First-principles data

Ge–Ge bond breaking in Ge(GeH3)2(OH)–GeH3 by neutral HF accompanied by H3O⁺ in aqueous medium, a molecular model of germanium, 3 further explicit waters, etchant at 1 mol/L, its parts already together, an alternative to the lowest path found, direct path with no adduct | ωB97M-V/SMD//B3LYP-D4 (remark: this method missed its lab check; ωB97M-V's barriers for Ge and SiGe are far above those from measured etch rates) | Gibbs free energy barrier at 25 °C (largest rise from the reactants or any preceding minimum): 149.1 kJ mol⁻¹